DFT results

formula & symmetry & case & theory & remark & result & measured \\
\hline
triclinic Mg₂SnPbPAs₃ & P1, #1 & - & PET-OMAD-S (machine-learned potential) & - & transverse wave speed c_T in a polycrystalline solid 2.034 km/s; θ_D^el 224.5 K & - \\
tetragonal MgTi₂Sn & P4/mmm, #123 & - & DFT (r2SCAN) & - & heat of formation -0.20 eV atom⁻¹ & - \\
tetragonal Zr₂MnRh & P4/mmm, #123 & - & DFT (PBEsol) & doubtful: it relaxed to a cell whose proportions differ from the given one's by over 8% & calculated energy gap 0.00 eV & - \\
orthorhombic TiMo₂Ga₉ & Fmmm, #69 & - & vdW-DF3-opt1 & - & atomic volume 14.9 A^3/atom & - \\
zincblende BeSe & F4̄3m, #216 & (111) in-plane biaxial strain of +2.4%, no out-of-plane cell relaxation & CAM-B3LYP & - & calculated energy gap 6.46 eV & unstrained BeSe (F-43m): band gap 4.0 eV \\
CaNiGa6 & P4/mmm & - & DFT (r2SCAN) & - & atomic volume 17.6 A^3/atom & - \\
tetragonal Cd₂CuZnO₄ & P4̄2m, #111 & - & DFT (PBEsol) & - & atomic volume 13.2 A^3/atom & - \\
ScGaN2 & Pmc21 & - & SCAN+rVV10 & - & heat of formation -1.27 eV atom⁻¹ & - \\
trigonal Hf₂SnS₅Se & P3m1, #156 & - & r2SCAN+D3(BJ) & - & heat of formation -1.40 eV atom⁻¹ & - \\
CaPdRhP2 & I-4m2 & - & PET-OMat-S (machine-learned potential) & - & heat of formation -0.88 eV atom⁻¹ & - \\
monoclinic OsHI₆ & C2/m, #12 & under an applied pressure of 2 GPa & optB88-vdW & - & atomic volume 29.7 A^3/atom & - \\
tetragonal ordered HgSe₀.₅Te₀.₅ & I4̄2d, #122 & - & DFT (PBEsol) & - & elastic stiffness c44 21.55 GPa; Poisson's ratio ν_H in the Hill approximation 0.361; aggregate compressional wave velocity V_P 2.864 km/s; transverse wave speed c_T in a polycrystalline solid 1.335 km/s; θ_D^el 141.4 K & - \\
orthorhombic SrCdZn₂In & Imm2, #44 & - & r2SCAN+SOC & - & atomic volume 23.6 A^3/atom & - \\
tetragonal MgScNO & P4/mmm, #123 & under an applied pressure of 6 GPa & r2SCANh & - & calculated energy gap 1.92 eV & - \\
monoclinic LiSnBr₃ & P2₁/m, #11 & - & optB88-vdW & - & atomic volume 31.4 A^3/atom & - \\
tetragonal MgTiPt₆ & P4/mmm, #123 & - & r2SCAN-L & - & calculated energy gap 0.00 eV & - \\